DFT results

compound	symmetry	functional	result	measured
C15 HfFe$_{2}$	-	r²SCAN	site magnetic moment (max.) 2.45 Bohr magnetons; saturation magnetisation μ_0M_s 0.99 T; Fermi-level spin polarization magnitude 3 %; E(lowest non-FM order) − E(FM) 173 meV per magnetic atom	saturation moment per atom 0.973 μB (MgCu2 type)
RbAlSiO$_{4}$	Pna2$_{1}$	HSE06, on the structure from r2SCAN, of the electrons alone, at long wavelengths	refractive index from the HSE06 hybrid functional 1.530; Δn (HSE06) 0.006	refractive index 1.53 (at 589 nm, in the basal plane)
α-tantalum hemicarbide	-	phonons alone in PBEsol, at 300 K, with spin-orbit coupling	electron-phonon resistivity at 300 K (SOC included) 28.40 μΩ cm; electron mean free path at 300 K including spin-orbit coupling 13.9 nm	-
CaSc$_{2}$Te$_{3}$	P$\bar{3}$m1	r2SCAN+rVV10	calculated band gap 0.00 eV	-